* cubic Mg₂Si(111)/monoclinic La₂SiO₅(100) heterostructure: r2SCAN+rVV10 with HSE06 band edges valence band step from the substrate to the film 4.15 eV, conduction band step from the substrate to the film -1.56 eV
* hexagonal YSi₂(101̄0)/orthorhombic CaCl₂(010), lattice match 2: r2SCAN+rVV10 (remark: this method failed a lab check: work of separation) ideal work of separation (W_sep) 0.414 J m-2
* cubic ZnTe(110)/cubic La₂Hf₂O₇(110) heterostructure: r2SCAN+rVV10 with HSE06 band edges valence band step from the substrate to the film 2.42 eV, conduction band step from the substrate to the film -1.45 eV
* trigonal SrMg₂Bi₂(0001)/chalcopyrite CuBS₂(103) heterostructure, lattice match 4: r2SCAN+rVV10 with HSE06 band edges valence band step from the substrate to the film 1.66 eV, conduction band step from the substrate to the film -0.514 eV